At the r²SCAN level, interstitial C at the metastable form of the coincidence interface of Al-terminated θ-CuAl2(001) with Ta-terminated WC-type TaN(0001) (one solute atom per 1.08 nm², matched at 3:15 surface cells, rotated by 15°, TaN strained by 0.1% and -3.7%) (remark: not checked against measurements; an idealized interface, with no sites tried inside the TaN; the clean interface may be only metastable; the host has moments that may be an artifact; the conductor would break within itself first; the fracture surfaces are metastable) shows a free-surface segregation energy from an interstitial site in bulk CuAl2 (negative if bound) (solute on the CuAl2 fracture surface) of -0.73 eV. According to HSE06, an oxygen divacancy (VO–VO) in sinoite (disilicon dinitride oxide) (charge +1, spin 1/2, about Cs symmetry, nucleus: Si with 3 N at 1.69 to 1.70 Å, with the most spin, mean of 2 alike) (remark: this charge is never the stable one; the isotropic part lacks core polarization) has a principal ²⁹Si hyperfine value (smallest in size) of -131 MHz, a principal ²⁹Si hyperfine value (middle in size) of -131 MHz and a principal ²⁹Si hyperfine value (largest in size) of -196 MHz. At the CCSD(T)//ωB97X-D3(BJ) level, the gas-phase dissociative electron attachment e⁻ + InMe(OMe) → InMe⁻ + OCH3 (remark: not checked against measurements) shows a thermochemical threshold energy at 0 K of 1.71 eV. According to transition-state theory on ωB97M(2)//PBE0-D3(BJ), the gas-phase reaction Ru(Me-amd)2(CO)2 + H2 → RuH(Me-amd)(CO)2 + HMe-amd (Me-amd: N,N'-dimethylacetamidinato) (remark: not checked against measurements; oxidative addition wasn't searched) has a log10 of the rate per molecule in s⁻¹ under 100 Pa of the co-reactant (200 °C) of -7.5, a log10 of the rate per molecule in s⁻¹ under 100 Pa of the co-reactant (300 °C) of -5.4 and a log10 of the rate per molecule in s⁻¹ under 100 Pa of the co-reactant (400 °C) of -3.9.